Computed values

A surface Ir atom (bonded to 9 Ir, and to B of the adsorbate; 0.1 Å above the adsorbate-free surface's top heavy atom; one of 2 alike) beside the adsorbed product of the step BCl3 → BCl2* + Cl* on clean (111) surface of iridium (0.98 nm⁻² coverage) was studied in r²SCAN on r²SCAN+rVV10 geometries (remark: the product may have lower forms), where its Bader effective charge of iridium in the ground state equals -0.17 e, its Bader charge on Ir in the core-hole state, including the charge of the hole equals -0.32 e and its range of initial-state Ir 4f7/2 core-level shifts among like atoms (max − min) equals 0.08 eV.
one Ir adatom on freestanding perfect h-BN monolayer with the in-plane lattice expanded by 6% biaxially (where the atom settles on the sheet) was studied in r²SCAN+rVV10, where its Q_B(Ir) equals 0.00 e, its local magnetic moment on the Ir atom from Hirshfeld partitioning equals 0.95 μ_B, its net spin moment equals 1 μ_B, its shortest Ir–N interatomic distance equals 2.01 angstrom and its shortest Ir–B interatomic distance equals 2.27 angstrom.